Ga vacancy with added 3 H near the interface of amorphous SiO2 on amorphous InGaZnO4 (model 2), 2.4 Å into the a-InGaZnO4 from interface 1 / r2SCAN (remark: one site in one model; the defect moves or rebonds away from this site; includes a wider rearrangement of the stack; not checked against measurements) / binding energy (positive if bound) relative to 3 separate atoms of interstitial H 5.0 Å into the amorphous InGaZnO4 (Fermi level at the CBM of amorphous InGaZnO4) 3.12 eV